ωB97M-V//r2SCAN+rVV10 predicts that Cl2 adsorbate on a clean amorphous InGaZnO4 substrate (coverage 0.86 per nm², reacted: split into Cl (on Zn) and Cl (on O and Zn), 1 Cl-Cl bond opened) (remark: not checked against measurements; one small patch, and a learned potential made the glass; other products may be lower) has a reactive adsorption energy from the gas (negative if exothermic) of -1.68 eV.
r2SCAN on r2SCAN+rVV10 geometries predicts that a surface N atom (bonded to 2 H and Si, and to Al of the adsorbate; donating an H bond to N; 0.1 Å below the adsorbate-free surface's top heavy atom) beside intact adsorbed AlCl3 on NH2- and H-passivated Si(100)-2×1 (one of each per dimer, NH2 lining one side of the row and H the other) (adsorbed at an areal density of 0.85/nm²) has a N Bader charge (ground state) of -1.75 e and a Bader charge on N in the core-hole state, including the charge of the hole of -1.51 e.
CCSD(T)//ωB97X-D3(BJ) predicts that the gas-phase dissociative ionization e⁻ + AsH(tBu) → AsH + tBu⁺ + 2 e⁻ (remark: not checked against measurements) has an E_th (thermochemical, 0 K) of 9.02 eV.
r2SCAN with HSE06 band edges gives Sr_La in hexagonal La2O3 (remark: r2SCAN misplaces the host's 4f levels; the host's gap may be too narrow; the carriers probably lie mostly on the host's atoms; this method missed its lab check) a (−/+) thermodynamic transition level above the valence band edge of 0.85 eV and a (−/+) thermodynamic transition level below the conduction band edge of 4.44 eV.
HSE06 + transition-state theory with a kT/h prefactor predicts that an Si2=N• dangling bond near the Si3N4/polar GaN interfaces (5.2 Å into the amorphous Si3N4 from interface 1, the Ga face, (0001), of GaN against Si3N4, total charge 0, reaction: N• + H2 → N-H + H) (remark: one path at one site in one model; not checked against measurements) has an order of magnitude, log10(k/s⁻¹), of the forward rate with zero-point vibrational energy correction at 125 °C of 6.5, an order of magnitude, log10(k/s⁻¹), of the forward rate with zero-point vibrational energy correction at 400 °C of 9.3, a log10(k_reverse [s⁻¹]) at 125 °C, incl. ZPE of 3.4 and a log10(k_reverse [s⁻¹]) at 400 °C, incl. ZPE of 7.5.
HISS + one-dimensional multiphonon theory with HSE06 coupling gives Bi_Si in β-Si3N4 (spin state with total moment 1 μB for defect charge 0 and 0 μB for defect charge -1, metastable form of the defect at charge 0) (remark: it has rearranged away from the named sites; one charge is never the lowest (negative U); other routes probably dominate; near or past the s-wave limit, so it only shows fast capture; such values missed their lab check badly, and real capture can be far faster) a direct multiphonon hole capture cross-section at 300 K, charge state -1 of 1.6e-16 cm².
HSE06 on r2SCAN geometries gives an O atom (bonded to 3 Ga and 1 Zn; to 1 In and 2 Ga without the defect; 3.34 Å from the defect) at an O vacancy holding one H (charge -1; as H on metal; the missing O was bonded to 3 Ga; nearest metals Ga at 1.8 Å, Ga at 2.0 Å, Ga at 2.3 Å, In at 2.8 Å and Ga at 2.9 Å) in non-crystalline In–Ga–Zn oxide with [In]:[Ga]:[Zn] = 1:4:1 (remark: such values missed their lab check; a learned potential made the glass; metals trap two of the electrons, and in HSE06 such forms are almost never as stable as charge +1; includes a lasting rearrangement of the glass) an oxygen-17 quadrupolar coupling C_Q of -3.64 MHz.
harmonic transition-state theory on r2SCAN+rVV10//rev-vdW-DF2 predicts that loss of a C atom from CHC* to the Ru(10-15) surface, leaving CH* + C* (remark: the same calculation in rev-vdW-DF2 missed its lab check on barriers) has a log₁₀ of the forward rate constant k_f (s⁻¹) at 200 °C of -1.0, a log₁₀ of the forward rate constant k_f (s⁻¹) at 300 °C of 1.4, a log₁₀ of the forward rate constant k_f (s⁻¹) at 400 °C of 3.1 and a log10 of the reverse rate constant in s⁻¹ at 300 °C, per site at unit coverages of 1.5.
LAK on r2SCAN geometries predicts that an H atom (neighbours In at 1.81 Å (which has 3 O), Zn at 1.82 Å (3 O); nearest O at 2.92 and 2.96 Å) at an O vacancy holding one H (charge +1; as H on metal; the missing O was bonded to 1 In, 1 Ga and 2 Zn; nearest metals In at 2.0 Å, Zn at 2.3 Å, Zn at 2.4 Å, Ga at 2.7 Å and Zn at 3.5 Å) in non-crystalline In–Ga–Zn oxide with [In]:[Ga]:[Zn] = 1:1:2 (remark: such values missed their lab check, which had only other elements; a learned potential made the glass; includes a lasting rearrangement of the glass) has a ²H NMR quadrupolar coupling parameter C_Q of 0.052 MHz and an electric field gradient asymmetry parameter of 0.50.
RPBE at r2SCAN's lattice predicts that C_O–Sr_Hf in monoclinic HfO2 in P2_1/c, monoclinic (charge +2, at a 3-fold site of O, C1 symmetry, local vibrational mode: the highest of 3, mainly a stretch of O-C) (remark: its lab check passed, but had no case like this) has a mode frequency (harmonic) of 1291 1/cm.
r2SCAN meta-GGA predicts that a suspended 1.25 nm diameter [110]-oriented nanowire of NbP in I4_1md, tetragonal (wire stoichiometry Nb18P18, 36 atoms in the 1D unit cell, temperature 300 K, axial current flow) (remark: not checked against measurements; partly reconstructed from the ideal cut; magnetic here, unlike the bulk, perhaps spuriously; functionals differ widely on its moments; its moments gain little, and may vanish with more k-points; the k-mesh may miscount a channel) has a G_ball of 2.31 G₀, a G_ballistic/A of 0.146 ×10¹⁵ S/m², an area-normalized ballistic conductance relative to bulk of 2.21, a conductivity normalised by its bulk value at the same constant τ of 0.904 and a majority-spin ballistic conductance fraction G_maj/(G_maj + G_min) of 60 %.
PBE0-D3(BJ) gives the gas-phase reaction In(OtBu)3 → In(OH)(OtBu)2 + Me2C=CH2 (remark: not checked against measurements) a reaction enthalpy at 298 K of 70.2 kJ mol⁻¹ and a reaction entropy change at 298 K, 1 bar of 201 J/(mol K).
HSE06 hybrid DFT predicts that nitrogen substituting for oxygen in amorphous gallium zinc oxide with Ga:Zn = 1:2 (O site with original O–Zn bond lengths of 1.90, 1.92, 1.95 and 2.04 Å, E_F at the CBM, referenced to ½N2 and ½O2) (remark: a learned potential made the glass; not checked against measurements, and a related check on crystals missed; a single hole may be bound too weakly; one site in one model) has an E^f (q = 0) of 4.83 eV.
PBEsol + dilute-defect thermodynamics gives Al_Zr in Al3Zr in I4/mmm, tetragonal (tetragonal D0₂₃ phase, Pearson symbol tI16) (remark: not checked against measurements) an effective defect formation energy E_f,eff from the local Arrhenius slope of concentration at 300 °C, stoichiometric compound of 1.88 eV, an E_f^eff (300 °C, 0.2 at.% excess Al) of -0.01 eV and an E_f^eff (300 °C, 0.2 at.% excess Zr) of 3.46 eV.
r2SCAN meta-GGA gives 1/3[-12-10](10-11) slip in Cd in P6_3/mmc, hexagonal (remark: not checked against measurements) an unstable stacking fault energy γ_usf with in-plane relaxation also allowed of 276 mJ/m² and a position of the unstable stacking fault as a fraction of the slip vector (normal and lateral relaxation) of 0.5.
DFT (PBEsol) predicts that TaN in P-6m2, hexagonal (WC-type, uniaxial strain perpendicular to (0001), lateral lattice parameters fixed) (remark: not checked against measurements; in r2SCAN an instability sets in before the peak) has an ideal strength with lateral strains fixed at zero (first peak in true stress) of 113.5 GPa and an engineering strain corresponding to the ideal tensile strength of 33 %.
ωB97M-V//ωB97X-D3(BJ) gives the gas-phase dissociation VO(NH2)2⁻ → VO(NH2) + NH2⁻ (remark: not checked against measurements; unsure, as CCSD(T) disagrees) a fragmentation energy at 0 K of 4.21 eV.
ωB97M-V//ωB97X-D3(BJ) gives gaseous RhCp a GS spin multiplicity of 3.
r2SCAN+rVV10//rev-vdW-DF2 gives the reaction CH3N(CH3)CH2CN(CH3)CH3* → CH3N(CH3)CCH2* + N(CH3)2* on Al/Ni-terminated NiAl(110) (remark: the same calculation in rev-vdW-DF2 missed its lab check) an E_TS − E_IS, with the adsorbed reactant as initial state of 0.75 eV.
r2SCAN ΔSCF on r2SCAN+rVV10 geometries gives an I atom (in I3Ti; bonded to Ti, and to Al of the surface; one of 3 alike) of reacted TiI4 (split into I3Ti (on Al and O) and I (on Al)) on clean (0001) face of Al2O3 in the alpha phase (adsorbed at an areal density of 0.73/nm²) (remark: its lab check passed, but had no case like this; other products may be lower; less sure, as electrons probably drifted into a level that the hole pulls down) an I 3d5/2 BE (vs. E_vac of the adsorbate-free surface, one-point calibration to experiment) of 625.34 eV.
ωB97M-V//ωB97X-D3(BJ) gives gaseous RhCp(PMe3)⁺ (cation of: (cyclopentadienyl)(trimethylphosphine)rhodium) a GS spin multiplicity of 2.
optB88-vdW//rev-vdW-DF2 predicts that cyclo[CCHCHCHCH] ligand loss from Rh(cyclo[CCHCHCHCH])(C2H4)2* to give Rh(C2H4)2* and cyclo[CCHCHCHCH]* on Al/Rh-terminated RhAl(110) (remark: this method puts whole depositions too far uphill) has an energy of reaction with all species adsorbed separately of -0.10 eV.
r2SCAN-D4//ωB97X-D3(BJ) predicts that C2H3⁺ formation from gas-phase C2H4 (e⁻ + C2H4 → C2H3⁺ + H + 2e⁻) (parent molecule: ethylene) has an E_th (thermochemical, 0 K) of 13.22 eV.
a collision-limit estimate on r2SCAN-D4//PBE0-D3(BJ) with Lindemann falloff gives the gas-phase reaction HCN → CN + H (remark: not checked against measurements) a log10 of the upper-bound first-order rate constant (s⁻¹) at 300 °C under 100 Pa of N2 of -36.9.